Q: What does r2SCAN give for a Bi atom occupying a Sb lattice site (BiSb) (6-fold site) in hexagonal Pd6YSb4 [P-6m2, #187] (1 out of 12)?
A: The substitutional energy is 0.62 eV.

Task: estimate the r2SCAN result for a neutral Se vacancy (VSe) (site 4 of 7) in rhombohedral HgCd6Se7 [R3m, #160] (supercell size: 42 atoms).
Answer: average outward breathing displacement of the defect's nearest neighbours -0.330 Å and maximum atomic displacement in the host lattice 0.722 Å

Q: What does RS-DDH give for a neutral Pt vacancy (VPt) (site 2 of 2) in orthorhombic Pt3Rb2S4 [Fmmm, #69] (supercell size: 36 atoms)?
A: The computed largest energy gap near the Fermi level is 1.615 eV.

Q: What does HSE06 give for Ge substituting for P in H3Sn2PCO3Cl2 [P-1] (1 in 4)?
A: The computed largest energy gap near the Fermi level is 2.908 eV, the computed energy gap between occupied and unoccupied states is 1.150 eV, the total spin moment per cell is 1 Bohr magnetons and the maximum local spin moment is 0.198 Bohr magnetons.

Q: What does HSE12s give for Mo substituting for Cr in Nb2CrFe3 [R-3m] (1 in 4)?
A: The DOS within ~0.4 eV of EF is 0.784 states/eV per atom.

Task: estimate the r2SCAN result for a Ca atom occupying a Zr lattice site (CaZr) in cubic Co7Zr4Ge6 [Im-3m, #229] (1 out of 8) (remark: doubtful: the average over energy may be far from the value at the Fermi level itself, and can even change the other way).
Answer: DOS within ~0.4 eV of EF 0.410 states/eV per atom

Task: estimate the r2SCAN result for cubic Co7Ir [Fm-3m, #225].
Answer: cell length a 7.168 Å

Q: What does optPBE-vdW give for a neutral Ta vacancy (VTa) (14-fold site) in tetragonal WTa8 [I4/mmm, #139] (tungsten-rich, 27 atoms/cell) (remark: doubtful: it includes the strain energy of another functional's geometry)?
A: The formation energy is 3.42 eV.

Q: What does HSE06 give for monoclinic AlCaSiN3 (100) [P2_1, #4] (14.7 Å thick layer)?
A: The computed Eg is 3.31 eV.
In the lab, bulk AlCaSiN3 (orthorhombic, Cmc21) shows a band gap of 4.91 eV.

Task: estimate the PBEsol result for a neutral Te vacancy (VTe) (site 2 of 3) in tetragonal HgCd2Te3 [P-4m2, #115] (24 atoms per supercell, pure elements as reference).
Answer: formation energy 1.60 eV

Q: What does PBEsol give for orthorhombic SnCuBaSb [Cmcm, #63]?
A: The DOS within ~0.2 eV of EF is 0.384 states/eV per atom, the G_VRH is 24.90 GPa, the Young's modulus (Voigt–Reuss–Hill average) is 64.70 GPa, the VRH Poisson's ratio is 0.299, the vL (polycrystal) is 3.542 km/s and the polycrystalline transverse sound velocity is 1.896 km/s.

Q: What does r2SCAN give for a Sc atom occupying a vanadium lattice site (Sc_{V}) in 1T-VSe2 (1 out of 9) (remark: doubtful: it includes the strain energy of another functional's geometry)?
A: The substitutional energy is -1.64 eV.

Task: estimate the r2SCAN result for monoclinic NiVGe (010) [P2_1/m, #11] (4.0 Å thick layer).
Answer: DOS within ~0.2 eV of EF 0.746 states/eV per atom

Q: What does PBEsol give for a neutral La vacancy (VLa) in tetragonal AlFeLa2O6 [I4/m, #87] (supercell size: 40 atoms) (remark: not the ground state; doubtful: the moment doesn't fit the electron count, so bands are partly filled on this k-mesh)?
A: The computed largest energy gap near the Fermi level is 0.406 eV and the computed energy gap between occupied and unoccupied states is 0.000 eV.

Q: What does BEEF-vdW give for monoclinic Ga7Cu2Sr3 [C2/m, #12]?
A: The DOS within ~0.4 eV of EF is 0.404 states/eV per atom.

Q: What does HISS give for tetragonal MoTa5 (110) [P4/mmm, #123] (6.9 Å thick layer)?
A: The work function Φ is 4.97 eV.